Within GGA-PBEsol, a neutral missing Al atom (VAl) (site 1 of 6) in CoPt3Al6 (space group P3m1) (30-atom cell) is found to have a density of states within about 0.4 eV of the Fermi level of 0.425 states/eV per atom.